Calculated properties

Q: What does DFT (PBEsol) give for Ag2NiGeO4 (Pmm2) (+2% biaxial strain in the (001) plane)?
A: The cell volume per atom is 11.8 Å3/atom.